First-principles data

- α-Si3N4 in P31c, C on N's site, on the 2a site with 3 Si neighbours at a mean 1.73 Å: DFT (r2SCAN) QTAIM charge of the C atom with the defect in the +1 charge state -1.87 e, QTAIM charge of the C atom with the defect in the 0 charge state -2.37 e, QTAIM charge of the C atom with the defect in the -1 charge state -2.93 e
- Co in P63/mmc, free-standing 1.06 nm thick (10-10) film, 10 atomic layers, both faces Co-terminated and cut 0.71 Å above the next layer: DFT (PBEsol) (remark: this method missed its lab check on elements' work functions) electron work function 4.85 eV
- α-Al₂O₃ in R3̄c, no. 167, gold interstitial, μ_tot(q = +1) = 0 μB, μ_tot(q = 0) = 1 μB, q = +1 in a metastable atomic configuration: DFT (r2SCAN) (remark: one charge is never the lowest (negative U); from an extrapolated curve; such barriers missed their lab check, and real ones can be far lower) classical barrier for electron capture at charge state +1 (configuration-coordinate diagram) 0.25 eV
- gas-phase dissociative ionization e⁻ + AsMe2(SMe) → AsMe(SMe) + CH3⁺ + 2 e⁻: CCSD(T)//ωB97X-D3(BJ) (remark: not checked against measurements) thermochemical threshold at 0 K 12.38 eV
- gas-phase dissociative attachment (e + Ca(O₂CH)₂ → O₂CH + Ca(O₂CH)⁻): B2GP-PLYP-D3(BJ)//ωB97X-D3(BJ) (remark: not checked against measurements) thermochemical threshold at 0 K 5.13 eV
- periodic stack of TiO₂ and SnO₂ (100) layers sharing one rutile lattice, 1 and 1 cation planes in turn, stress-free, space group Cmm2, the ideal rutile cell's axes, single domain at 0 K and fixed strain: r2SCAN+rVV10 with PBEsol's Born charges and ε∞ (remark: this method missed its lab check; the cell is polar, so this may be a frozen ferroelectric's response; undoped rutile TiO2 comes out much too soft) static relative permittivity εr (lowest principal value) 18.1, middle eigenvalue of the static dielectric tensor 25.0, highest principal value of the static permittivity tensor 61.5
- anion-doped polar o-HfO₂ with 6.25% of the anion sites occupied by N and 3.12% of the O sites vacant as charge compensation, Hf₃₂O₅₈N₄ periodic cell, no epitaxial constraint, relaxed lattice: r2SCAN+rVV10 (remark: not checked against measurements) lattice constant a 5.193 angstrom, b-axis length 5.042 angstrom, lattice parameter c 5.061 angstrom
- [Mg(H₂O)₆]²⁺ + C₂O₄²⁻ = [Mg(C₂O₄)(H₂O)₄] + 2 H₂O (aqueous), ligand, in any protonation state: oxalate: r2SCAN-D4/SMD//B3LYP-D4 with 12 explicit outer waters (remark: the same calculation in ωB97M-V/SMD missed its lab check; the method's mean absolute error on like measurements is 1.9 log units) log10 K_assoc at T = 25 °C 6.7
- ZnSe in F-43m, N on Se's site at the intrinsic stacking fault on (111), charge -1: HSE06 on r2SCAN geometries (remark: not checked against measurements) dopant segregation energy at the site closest to the fault plane, taken from the side of the polar fault with the lower dopant energy, negative values meaning segregation is favored 0.030 eV, dopant segregation energy at the most favorable site near the fault, taken from the side of the polar fault with the lower dopant energy, negative values meaning segregation is favored 0.010 eV
- NH₂* on CH₂CHCH₂-precovered Mo(110), 2.7 CH₂CHCH₂ nm⁻², supercell area of 1.12 nm²: rev-vdW-DF2 minimum adsorbate–surface N–Mo distance 2.17 angstrom, intra-adsorbate N–H bond length 1.02 angstrom
- Si(100)-(2×1), with one Cl on each dimer atom, etch step (*Ge)2SiCl2 + Cl2(g) → (*Ge)SiCl3 + *GeCl (Cl2 breaking the Si-Ge back bond; once the site has reacted with 1 Cl2; Ge in place of three of the site's Si neighbours), 1.18 nm² cell: HSE06-D3(BJ)//r2SCAN+rVV10 (remark: r2SCAN+rVV10 missed its lab check on barriers; a lower path may exist; includes the strain of a crowded layer) Ea from the adsorbed state 0.67 eV, transition-state energy relative to the separated reactants 0.45 eV, backward reaction barrier 2.87 eV, effective activation energy Ea,eff (largest uphill climb from any state to a later one) 0.67 eV
- 4H-SiC in P63mc, N on C's site next to interstitial H, 4H polytype, charge +1, spin 1/2, on the quasi-cubic site of C, about Cs symmetry, nucleus: Si with 4 C at 1.88 to 1.90 Å, 3.94 Å from the atom with the most spin, mean of 2 alike: hybrid DFT (HSE06) (remark: this charge is never the stable one; the isotropic part lacks core polarization) eigenvalue of A(²⁹Si) closest to zero -23.6 MHz, median-magnitude eigenvalue of A(²⁹Si) -23.9 MHz, ²⁹Si HF tensor principal value Aii (largest in magnitude) -36.6 MHz
- P21/c-phase ZrO₂ with 6.25% of the cation sites taken by Al and 3.12% of the anion sites taken by F, fully relaxed, single Zr₃₀Al₂O₆₂F₂ SQS: r2SCAN+rVV10 (remark: not checked against measurements) mean electronic dielectric constant 4.72
- Ir in Fm-3m, Ar on Ir's site: DFT (r2SCAN) defect relaxation volume (216-site supercell) 6.4 Å^3, separation between the defect atom and its nearest Ir neighbour 2.80 angstrom, Bader charge of the Ar defect atom -0.08 e
- bixbyite In2O3 in Ia-3, P on In's site, C2-symmetric In site, charge +2, no free-carrier scattering: HSE06 (partly with r2SCAN force constants) + T-matrix and Boltzmann transport (remark: the same calculation in r2SCAN missed its lab check on dopants that give free carriers; the defect's scattering is probably a little low) lattice thermal conductivity (LTC) with 1 × 10^17 defects/cm^3 at T = 300 K 12.7 W/(m K), phonon heat conductivity for 1 × 10¹⁸ defects per cubic centimetre at 300 K 12.6 W/(m K), phonon contribution to the thermal conductivity at 300 K with 1 × 10¹⁹ defects per cm³ 11.7 W/(m K), κL at 300 K with 1 × 10²⁰ defects/cm³ 8.06 W/(m K)
- unsaturated Si bond (backing atoms Ge, Ge, O) in the vicinity of the boundary between HfO₂/SiO₂ and Si₀.₇₅Ge₀.₂₅(001) constrained to the Si in-plane lattice parameter, 0.4 Å into the Si0.75Ge0.25 from interface 4, the lower (001) face of Si0.75Ge0.25 against SiO2, total charge 0, reaction: among the atoms of Si-H + HCl, a step that breaks Si-H, O-H and Hf-Cl and forms Si-Cl and H-H: DFT (r2SCAN) (remark: one path at one site in one model; not checked against measurements) reactant-state energy measured from the neutral passivated site and a gas-phase HCl molecule at infinite separation -1.63 eV, ΔE(∞), reactants and products each at infinite separation -0.90 eV
- clean W(110) single-crystal surface, ordered monolayer of the sulfonic acid C8H18O3S (R-SO3H → RSO3* + ½ H2, R = octyl), grafting density 4.04 molecules/nm², 2 per simulation cell: optB88-vdW on rev-vdW-DF2 geometries (remark: not checked against measurements) ΔE_rxn per molecule (vs uncoated surface + gas, negative if favourable) -3.36 eV
- cubic Sc2O3 in Ia-3, interstitial F: DFT (r2SCAN) (remark: this charge state isn't settled) QTAIM charge of the F atom with the defect in the -1 charge state -0.80 e
- AlN(0001), with NH2 on three in four of the top Al atoms and NH3 on the rest, reaction N-H* + Hf(MeCp)2Me2 → N-Hf(MeCp)Me2* + MeCpH (Hf(MeCp)2Me2 = dimethylbis(methylcyclopentadienyl)hafnium), 1.00 nm² cell: rev-vdW-DF2//r2SCAN+rVV10 (remark: r2SCAN+rVV10 missed its lab check on barriers; a higher saddle may lie on the way; a lower path may exist; crowded by its periodic images; the polar slab has an unscreened field) activation barrier relative to the adsorbed state 2.63 eV, transition-state energy relative to the separated reactants 1.98 eV
- gaseous Hf(tBu)Cl3, name: (tert-butyl)trichlorohafnium: ωB97X-D3(BJ) Hf partial atomic charge (Hirshfeld) 0.65 e, Hirshfeld charge of the tBu ligand -0.08 e, q_Hirshfeld per Cl atom -0.19 e
- hexagonal ZnO (P63mc) with Hf substituting for 6.25% of the Zn atoms (2.6×10²¹ cm⁻³), neutral dopants in a periodic supercell, undoped r2SCAN lattice parameters, without SOC: TASK on r2SCAN geometries (remark: not checked against measurements) doping shift ΔEv of the lowest-energy component of the split VB edge -0.638 eV, lowest-sublevel spectral weight of the split valence band edge Ev 10 %, shift of the second-lowest VBM sublevel (doped − undoped) 0.059 eV, spectral weight carried by the second-lowest component of the split valence band maximum 67 %
- Ir self-diffusion along the coherent interface of Ir(111) with Ru(0001), 1:1 interface supercell, azimuthal rotation 0°, misfit strain of 0.5% and 0.5% taken up by Ru: DFT (PBEsol) (remark: the same calculation in r2SCAN missed its lab check; an idealized interface; metastable, as the host can rebuild around the defect) Em of the Ir self-interstitial along [1̄01] 0.53 eV, Em of the Ir self-interstitial along [12̄1] 0.53 eV
- free-standing (101)-oriented anatase TiO₂ film (I41/amd, 4 cation layers thick), +2% equibiaxial strain, adsorbate-free: r2SCAN+rVV10 (remark: not checked against measurements) specific surface energy (mean of both faces, relative to the equally strained crystal) 0.9 J/m2, vacuum-level difference ΔE_vac between the two sides (absolute value) 0.00 eV
- monoclinic HfO2 in P21/c, interstitial Li, net spin 1 μB at charge 0 and 0 μB at charge -1: DFT (r2SCAN) (remark: one charge is never the lowest (negative U); one charge would lose its carrier to a band; the host also self-traps holes; such energies were too low in their lab check) vertical PL energy, valence band hole captured by the defect at q = -1 3.86 eV